Calculated properties

amorphous In-Ga-Zn oxide (In:Ga:Zn = 1:3:2), Ga atom (neighbours O at 1.79, 1.84, 1.86 and 1.87 Å; nearest metal Ga at 2.90 Å), defect-free, quenched sample 2
functional: r2SCAN
remark: not checked against measurements; a learned potential made the glass
Ga 1s BE shift (initial state only) vs. mean Ga BE of the defect-free film: 0.31 eV

InGaZnO4 quenched into the amorphous state at 270 K ps⁻¹, Ga atom (bonded to 4 O; 3.38 Å from the defect) at an O vacancy (charge +2; the missing O was bonded to 1 In and 3 Zn; nearest metals Zn at 1.9 Å, Zn at 2.1 Å, In at 2.6 Å, Zn at 2.9 Å and Ga at 3.3 Å)
functional: r2SCAN
remark: not checked against measurements; a learned potential made the glass; includes a lasting rearrangement of the glass; without the cell's charged background, about 0.2 eV higher per unit of positive charge; with the core hole its sign may differ
Ga 1s BE shift (initial state only) vs. mean Ga BE of the defect-free film: -0.53 eV
initial-state chemical shift of the Ga 1s XPS binding energy from the same atom's defect-free value: -0.44 eV

non-crystalline Ga2O3, Ga atom (bonded to 4 O; 3.77 Å from the defect) at an O vacancy holding one H (charge -1; as H on metal; the missing O was bonded to 3 Ga; nearest metals Ga at 1.1 Å, Ga at 1.6 Å, Ga at 2.5 Å, Ga at 3.1 Å and Ga at 3.4 Å)
functional: r2SCAN
remark: not checked against measurements; a learned potential made the glass; metals trap two of the electrons, and in HSE06 such forms are almost never as stable as charge +1; without the cell's charged background, about 0.2 eV higher per unit of positive charge; with the core hole its sign may differ
Ga 1s BE shift (initial state only) vs. mean Ga BE of the defect-free film: -0.14 eV
initial-state chemical shift of the Ga 1s XPS binding energy from the same atom's defect-free value: -0.09 eV

amorphous indium gallium zinc oxide with an atomic ratio of In:Ga:Zn = 3:2:1, Ga atom (bonded to 5 O; 3.31 Å from the defect) at interstitial H (charge -1; as H on metal; nearest metals In at 1.9 Å, In at 1.9 Å, Zn at 2.7 Å, In at 3.2 Å and In at 3.3 Å)
functional: r2SCAN
remark: not checked against measurements; a learned potential made the glass; usually not the lowest form at this charge; without the cell's charged background, about 0.2 eV higher per unit of positive charge; with the core hole its sign may differ
Ga 1s BE shift (initial state only) vs. mean Ga BE of the defect-free film: -0.26 eV
initial-state chemical shift of the Ga 1s XPS binding energy from the same atom's defect-free value: -0.24 eV

amorphous indium gallium zinc oxide with an atomic ratio of In:Ga:Zn = 1:2:1, Ga atom (bonded to 4 O; 2.79 Å from the defect) at interstitial H (charge -1; as a hydroxyl; nearest metals Ga at 2.4 Å, In at 2.5 Å, Ga at 2.8 Å, Ga at 2.9 Å and In at 3.0 Å)
functional: r2SCAN
remark: not checked against measurements; a learned potential made the glass; it may ionize in a larger cell; metals trap two of the electrons, and in HSE06 such forms are almost never as stable as charge +1; includes a lasting rearrangement of the glass; without the cell's charged background, about 0.2 eV higher per unit of positive charge; with the core hole its sign may differ
Ga 1s BE shift (initial state only) vs. mean Ga BE of the defect-free film: 0.18 eV
initial-state chemical shift of the Ga 1s XPS binding energy from the same atom's defect-free value: 0.07 eV

amorphous In-Ga-Zn oxide (In:Ga:Zn = 3:1:2), Ga atom (neighbours O at 1.84, 1.85 and 1.89 Å; H at 1.55 Å; nearest metal Ga at 3.00 Å; 1.55 Å from the defect) at an O vacancy holding one H (charge -1; as H on metal; the missing O was bonded to 2 In and 1 Ga; nearest metals Ga at 1.8 Å, In at 2.2 Å, In at 2.4 Å, Ga at 3.4 Å and Zn at 3.5 Å)
functional: r2SCAN
remark: not checked against measurements; a learned potential made the glass; it may ionize in a larger cell; metals trap two of the electrons, and in HSE06 such forms are almost never as stable as charge +1; without the cell's charged background, about 0.2 eV higher per unit of positive charge; with the core hole its sign may differ
Ga 1s BE shift (initial state only) vs. mean Ga BE of the defect-free film: 0.15 eV
initial-state chemical shift of the Ga 1s XPS binding energy from the same atom's defect-free value: 0.07 eV

a-GaZnO (Ga:Zn = 1:1), Ga atom (bonded to 4 O; 2.31 Å from the defect) at interstitial H (charge -1; as a hydroxyl; nearest metals Ga at 2.3 Å, Zn at 2.5 Å, Zn at 2.8 Å, Zn at 2.9 Å and Zn at 3.0 Å)
functional: r2SCAN
remark: not checked against measurements; a learned potential made the glass; metals trap two of the electrons, and in HSE06 such forms are almost never as stable as charge +1; includes a lasting rearrangement of the glass; without the cell's charged background, about 0.2 eV higher per unit of positive charge; with the core hole its sign may differ
Ga 1s BE shift (initial state only) vs. mean Ga BE of the defect-free film: 0.06 eV
initial-state chemical shift of the Ga 1s XPS binding energy from the same atom's defect-free value: -0.07 eV

amorphous indium gallium zinc oxide with an atomic ratio of In:Ga:Zn = 2:3:1, Ga atom (neighbours O at 1.87, 1.89, 1.92 and 2.00 Å; H at 1.68 Å; nearest metal Ga at 2.94 Å; 1.68 Å from the defect) at an O vacancy holding two H (charge +2; as one H on metal and a hydroxyl; the missing O was bonded to 1 In and 2 Ga; nearest metals Ga at 2.0 Å, In at 2.0 Å, Ga at 2.5 Å, Zn at 3.5 Å and Ga at 3.5 Å)
functional: r2SCAN
remark: not checked against measurements; a learned potential made the glass; without the cell's charged background, about 0.2 eV higher per unit of positive charge; with the core hole its sign may differ
Ga 1s BE shift (initial state only) vs. mean Ga BE of the defect-free film: -0.02 eV
initial-state chemical shift of the Ga 1s XPS binding energy from the same atom's defect-free value: 0.45 eV

a-InGaO (In:Ga = 1:5), Ga atom (bonded to 5 O; 3.21 Å from the defect) at interstitial H (charge -1; as a hydroxyl; nearest metals Ga at 2.3 Å, Ga at 2.4 Å, In at 2.6 Å, Ga at 2.8 Å and Ga at 3.0 Å)
functional: r2SCAN
remark: not checked against measurements; a learned potential made the glass; metals trap two of the electrons, and in HSE06 such forms are almost never as stable as charge +1; without the cell's charged background, about 0.2 eV higher per unit of positive charge; with the core hole its sign may differ
Ga 1s BE shift (initial state only) vs. mean Ga BE of the defect-free film: -0.10 eV
initial-state chemical shift of the Ga 1s XPS binding energy from the same atom's defect-free value: -0.31 eV

amorphous indium gallium zinc oxide with an atomic ratio of In:Ga:Zn = 1:4:1, Ga atom (bonded to 4 O; 3.77 Å from the defect) at an O vacancy holding one H (charge +1; as H on metal; the missing O was bonded to 1 In and 2 Ga; nearest metals Ga at 1.9 Å, In at 2.5 Å, Ga at 2.9 Å, Ga at 2.9 Å and Ga at 3.3 Å)
functional: r2SCAN
remark: not checked against measurements; a learned potential made the glass; without the cell's charged background, about 0.2 eV higher per unit of positive charge; with the core hole its sign may differ
Ga 1s BE shift (initial state only) vs. mean Ga BE of the defect-free film: 0.37 eV
initial-state chemical shift of the Ga 1s XPS binding energy from the same atom's defect-free value: 0.05 eV

amorphous indium gallium zinc oxide with an atomic ratio of In:Ga:Zn = 10:1:1, Ga atom (bonded to 4 O; 3.20 Å from the defect) at interstitial H (charge +1; as a hydroxyl; nearest metals In at 2.6 Å, In at 2.6 Å, In at 3.0 Å, In at 3.1 Å and In at 3.2 Å)
functional: r2SCAN
remark: not checked against measurements; a learned potential made the glass; includes a lasting rearrangement of the glass; without the cell's charged background, about 0.2 eV higher per unit of positive charge; with the core hole its sign may differ
Ga 1s BE shift (initial state only) vs. mean Ga BE of the defect-free film: 0.03 eV
initial-state chemical shift of the Ga 1s XPS binding energy from the same atom's defect-free value: 0.15 eV

amorphous In-Ga-Zn oxide (In:Ga:Zn = 2:1:2), Ga atom (bonded to 4 O; to 5 O without the defect; 2.46 Å from the defect) at an O vacancy holding two H (charge 0; as two H on metals; the missing O was bonded to 1 In, 1 Ga and 2 Zn; nearest metals Zn at 2.0 Å, Zn at 2.0 Å, Ga at 2.5 Å, In at 2.8 Å and Zn at 3.1 Å)
functional: r2SCAN
remark: not checked against measurements; a learned potential made the glass; includes a lasting rearrangement of the glass; with the core hole its sign may differ
Ga 1s BE shift (initial state only) vs. mean Ga BE of the defect-free film: 0.15 eV
initial-state chemical shift of the Ga 1s XPS binding energy from the same atom's defect-free value: 0.41 eV